DFT results

CNH* ⟶ CN* + H* at the Ni-terminated (100) facet of δ-phase Ni₂Si (lattice constants b < a < c) | harmonic transition-state theory on optB88-vdW//rev-vdW-DF2 (remark: the same calculation in rev-vdW-DF2 missed its lab check on barriers) | log10 of the forward rate constant in s⁻¹ at 200 °C 4.9 | log10 of the forward rate constant in s⁻¹ at 300 °C 6.3 | log10 of the forward rate constant in s⁻¹ at 400 °C 7.4 | log10 of the reverse rate coefficient in s⁻¹ per surface site at 300 °C, for unit coverages of the reacting species 4.1
reaction Ru(PhEt)* → Ru* + PhEt* on Ru(0001), PhEt: ethylbenzene | harmonic transition-state theory on RPBE//rev-vdW-DF2 (remark: DFT didn't follow the whole path) | log10 of the forward rate constant in s⁻¹ at 200 °C -3.4 | log10 of the forward rate constant in s⁻¹ at 300 °C -0.8 | log10 of the forward rate constant in s⁻¹ at 400 °C 1.1 | log10 of the reverse rate coefficient in s⁻¹ per surface site at 300 °C, for unit coverages of the reacting species 2.0
reaction AlH2(acac)* → AlH(acac)* + H* on Ni(111), acac: acetylacetonate | harmonic transition-state theory on optB88-vdW//rev-vdW-DF2 (remark: the same calculation in rev-vdW-DF2 missed its lab check on barriers; a bond is so stretched that an adsorbate may be little more than its pieces; a pose with a barely broken bond is lower) | log10 of the forward rate constant in s⁻¹ at 200 °C 12.9 | log10 of the forward rate constant in s⁻¹ at 300 °C 12.9 | log10 of the forward rate constant in s⁻¹ at 400 °C 12.9
elementary step Ti(NH)F₂* → TiNF₂* + H* at the N/Ti-terminated (100) surface of TiN | harmonic transition-state theory on r²SCAN+rVV10//rev-vdW-DF2 (remark: the same calculation in rev-vdW-DF2 missed its lab check on barriers) | log10 of the forward rate constant in s⁻¹ at 200 °C 0.5 | log10 of the forward rate constant in s⁻¹ at 300 °C 2.5 | log10 of the forward rate constant in s⁻¹ at 400 °C 3.9 | log10 of the reverse rate coefficient in s⁻¹ per surface site at 300 °C, for unit coverages of the reacting species 7.0